First-principles data

Formula  System  Method  Remark  Base-10 logarithm of the uptake rate on Ru(0001) relative to HfO2 at 150 °C  Base-10 logarithm of the uptake rate on Ru(0001) relative to HfO2 at 250 °C  Base-10 logarithm of the uptake rate on Ru(0001) relative to HfO2 at 350 °C
pristine Ru(0001) compared to a-HfO2 with a surface OH density of 6.7 per nm²  initial uptake of tetrakis(dimethylamido)hafnium after the inhibitor N,N-dimethylaniline (100 Pa; a layer with a one-molecule gap in each cell wherever it stays), precursor at 10 Pa  transition-state theory on rev-vdW-DF2//r2SCAN+rVV10 (no better than guessing on published processes)  this method missed its lab check on sticking probabilities; first steps on ideal surfaces, not a film's selectivity; one patch of a glass that a learned potential made; this approach missed its lab check on selectivity; uptake on Ru(0001) may be too high  0.0  0.0  0.2